DFT results

Ga1 Mn2 Zn5 (space group Pbam, no. 55) / HSE06 / total magnetic moment per atom: 0.92 μ_B/atom
ordered PbSe₀.₅Te₀.₅ (space group R3̄m, no. 166) / GAM / E − E(Imma ordering): -9.773 meV/atom
Mg2Zn3O5 (space group Imm2) / PBEsol / atomic volume: 11.8 A^3/atom
Al1 Cu1 Pt2 (space group P2/m, no. 10) / v2-sregTM / DOS near EF (about ±0.2 eV): 0.488 states/eV per atom / ⟨vF⟩: 5.066 10⁵ m/s
Ag3 P11 (space group Cm, no. 8) / PBE0 / theoretical bandgap energy: 2.17 eV
C2 Fe2 Pr1 (space group I4/mmm, no. 139) / PBEsol / total magnetic moment per atom: 0.31 μ_B/atom
Lu1 Pb1 (space group I4₁/amd, no. 141), lattice fixed to that of UPb / PBEsol / DOS near EF (about ±0.2 eV): 0.391 states/eV per atom / ⟨vF⟩: 4.893 10⁵ m/s
C1 Hf3 N2 (space group C2/m, no. 12), ordered C2/m structure with 50% unlike-atom pairs / r2SCAN / lattice parameter a: 16.72 Å / cell length b: 3.221 Å / lattice parameter c: 5.579 Å / mass density: 13.49 g cm⁻³ / average nearest-neighbor distance ⟨dNN⟩: 2.259 Å / conventional unit cell angle β: 109.5 degrees